N(CH3)3 adsorbed on Al-terminated NiAl(100) by rev-vdW-DF2 => ΔZPE of adsorption 0.07 eV, net Bader charge of the adsorbate -0.17 e, Δφ on adsorption at 1.0 nm² per adsorbate -1.07 eV, upper end of the adsorbate's harmonic vibrational spectrum 3011 cm⁻¹
CH2NH adsorbed on Al/Cu-terminated η2-CuAl(001) (axes b < c < a) by rev-vdW-DF2 => ΔZPE of adsorption 0.07 eV, net Bader charge of the adsorbate -1.53 e, Δφ on adsorption at 1.23 nm² per adsorbate -0.17 eV, upper end of the adsorbate's harmonic vibrational spectrum 3295 cm⁻¹
cyclo[CH2CH2CH2CH2CH2] adsorbed on a Mo/Si-terminated tetragonal MoSi2(110) slab by rev-vdW-DF2 => ΔZPE of adsorption -0.02 eV, net Bader charge of the adsorbate -0.03 e, Δφ on adsorption at 1.25 nm² per adsorbate -0.38 eV, upper end of the adsorbate's harmonic vibrational spectrum 3008 cm⁻¹
EtCpH adsorbed on Al/Ru-terminated RuAl(110), EtCpH: 1-ethylcyclopentadiene by rev-vdW-DF2 => ΔZPE of adsorption -0.01 eV, net Bader charge of the adsorbate -0.56 e, Δφ on adsorption at 1.01 nm² per adsorbate -0.81 eV, upper end of the adsorbate's harmonic vibrational spectrum 3066 cm⁻¹